Simulation summary

Formula & Space group & Method & Energy measured from that of the R-3m ordering with an unlike-pair fraction of 33% [meV per atom] \\
\hline
InSbSeTe2 & R3m & rev-vdW-DF2 & -4.405 \\